rev-vdW-DF2 predicts that the reaction Mo(CH2CHCH2)Cp(CO)2(g) + 5 NH3(g) → Mo(s) + CH2CCH2(g) + 5 HCN(g) + 2 CO(g) + 8 H2(g) (remark: this method missed its lab check, putting depositions too far uphill) has a ΔE_rxn (electronic) of 13.77 eV, a Gibbs free energy of reaction at 200 °C and 1 bar partial pressure of each gas of 5.03 eV, a Gibbs free energy of reaction at 300 °C and 1 bar partial pressure of each gas of 3.64 eV and a Gibbs free energy of reaction at 400 °C and 1 bar partial pressure of each gas of 2.23 eV.
RPBE//rev-vdW-DF2 gives the reaction Ru(acac)2(CO)2(g) + 8 O2(g) → Ru(s) + 10 CO2(g) + 2 CO(g) + 7 H2(g) (acac: acetylacetonate) (remark: this method missed its lab check, putting depositions too far uphill) a ΔE_rxn (electronic) of -28.61 eV, a Gibbs free energy of reaction at 200 °C and 1 bar partial pressure of each gas of -35.85 eV, a Gibbs free energy of reaction at 300 °C and 1 bar partial pressure of each gas of -37.09 eV and a Gibbs free energy of reaction at 400 °C and 1 bar partial pressure of each gas of -38.34 eV.
optB88-vdW//rev-vdW-DF2 predicts that the reaction Co(tmeda)Cl2(g) + 8 SiH2Cl2(g) → CoSi2(s) + tmeda(g) + 6 SiHCl3(g) + 5 H2(g) (tmeda: tetramethylethylenediamine) (remark: this method missed its lab check, putting depositions too far uphill) has a ΔE_rxn (electronic) of -2.40 eV, a Gibbs free energy of reaction at 200 °C and 1 bar partial pressure of each gas of -3.81 eV, a Gibbs free energy of reaction at 300 °C and 1 bar partial pressure of each gas of -4.04 eV and a Gibbs free energy of reaction at 400 °C and 1 bar partial pressure of each gas of -4.29 eV.
RPBE//rev-vdW-DF2 predicts that the reaction [RhCl(PF3)2]2(g) → 2 Rh(s) + 4 PF3(g) + Cl2(g) (remark: this method missed its lab check, putting depositions too far uphill) has a ΔE_rxn (electronic) of 3.63 eV, a Gibbs free energy of reaction at 200 °C and 1 bar partial pressure of each gas of 0.31 eV, a Gibbs free energy of reaction at 300 °C and 1 bar partial pressure of each gas of -0.31 eV and a Gibbs free energy of reaction at 400 °C and 1 bar partial pressure of each gas of -0.91 eV.
optB88-vdW//rev-vdW-DF2 predicts that the reaction Ni(acac)2(g) + 2/3 Si3H8(g) → NiSi2(s) + 3 C2H2(g) + 4 CO(g) + 20/3 H2(g) (acac: acetylacetonate) (remark: this method missed its lab check, putting depositions too far uphill) has a ΔE_rxn (electronic) of 11.78 eV, a Gibbs free energy of reaction at 200 °C and 1 bar partial pressure of each gas of 2.35 eV, a Gibbs free energy of reaction at 300 °C and 1 bar partial pressure of each gas of 0.69 eV and a Gibbs free energy of reaction at 400 °C and 1 bar partial pressure of each gas of -0.97 eV.
r²SCAN+rVV10//rev-vdW-DF2 predicts that the reaction Sc(Me-amd)3(g) + 3/2 [AlI3]2(g) + 3 H2(g) → Al3Sc(s) + 3 CH3CHNCH3(g) + 3 HCN(g) + 9 HI(g) (Me-amd: N,N'-dimethylacetamidinate) (remark: this method missed its lab check, putting depositions too far uphill) has a ΔE_rxn (electronic) of 19.12 eV, a Gibbs free energy of reaction at 200 °C and 1 bar partial pressure of each gas of 11.37 eV, a Gibbs free energy of reaction at 300 °C and 1 bar partial pressure of each gas of 9.98 eV and a Gibbs free energy of reaction at 400 °C and 1 bar partial pressure of each gas of 8.59 eV.
RPBE//rev-vdW-DF2 predicts that the reaction 2 Ni(tmeda)Cl2(g) + 4/3 SiH2I2(g) → Ni2Si(s) + 2 tmeda(g) + 1/3 SiCl4(g) + 4/3 I2(g) + 8/3 HCl(g) (tmeda: tetramethylethylenediamine) (remark: this method missed its lab check, putting depositions too far uphill) has a ΔE_rxn (electronic) of -0.10 eV, a Gibbs free energy of reaction at 200 °C and 1 bar partial pressure of each gas of -2.50 eV, a Gibbs free energy of reaction at 300 °C and 1 bar partial pressure of each gas of -2.94 eV and a Gibbs free energy of reaction at 400 °C and 1 bar partial pressure of each gas of -3.39 eV.
r²SCAN+rVV10//rev-vdW-DF2 gives the reaction 2 Ru(dmbd)(CO)3(g) + 3 SiCl4(g) + 4 H2(g) → Ru2Si3(s) + 4 CH3CCH(g) + 6 CO(g) + 12 HCl(g) (dmbd: 2,3-dimethylbutadiene) (remark: this method missed its lab check, putting depositions too far uphill) a ΔE_rxn (electronic) of 20.65 eV, a Gibbs free energy of reaction at 200 °C and 1 bar partial pressure of each gas of 9.97 eV, a Gibbs free energy of reaction at 300 °C and 1 bar partial pressure of each gas of 7.97 eV and a Gibbs free energy of reaction at 400 °C and 1 bar partial pressure of each gas of 5.98 eV.